Computed values

lanthanum yttrium gallium oxide La₃Y₂GaO₉ (space group P3m1, No. 156) / BEEF-vdW (remark: doubtful: it includes the strain energy of another functional's geometry) / formation enthalpy: -3.11 eV atom⁻¹
rubidium lithium tantalum oxide RbLi₃Ta₄O₁₂ (space group Im3̄, No. 204) / HSE / theoretical E_gap: 3.86 eV
Ba₃NaTa₄Ir₄ intermetallic (space group I4mm, No. 107) / GGA-PBEsol / formation enthalpy: -0.19 eV atom⁻¹
ScAuGa intermetallic (space group P6̄m2, No. 187) / DFT-LDA / DOS within ~0.2 eV of EF: 0.659 states/eV per atom / Fermi velocity averaged over the Fermi surface: 4.439 10⁵ m/s
Ru₃Pt₂Ag intermetallic (space group Cm, No. 8), (001) plane strained biaxially by +0.5% / r²SCAN / volume: 14.8 Å3/atom
RuSeTeZr₆ (space group P6̄, No. 174) / HSE / theoretical E_gap: 0.00 eV
cadmium silicon diarsenide (space group Ama2, No. 40) / HSE / DOS within ~0.4 eV of EF: 0.084 states/eV per atom
manganese cobalt aluminum oxide MnCoAl₄O₈ (space group F4̄3m, No. 216) / PBEsol+DMFT (remark: not the ground state) / largest paramagnetic-state d-shell local moment at long times: 4.814 μB / max. d-shell μ_inst: 4.833 μB
potassium zirconium tantalum oxide K₂ZrTaO₆ (space group Fm3̄m, No. 225) / HSEsol / volume: 13.3 Å3/atom
NbPt₂ intermetallic (space group Fd3̄m, No. 227) / DFT-LDA / DOS within ~0.2 eV of EF: 1.092 states/eV per atom
Al₅As₄Bi₂In (space group P3m1, No. 156) / GGA-PBEsol / theoretical E_gap: 0.00 eV
Ca6SO2I6 (space group P-31m) / SevenNet-l3i5+D3(BJ) (machine-learned potential) / frequency of the lowest Γ-point optical mode (negative values denote imaginary frequencies): 26.09 1/cm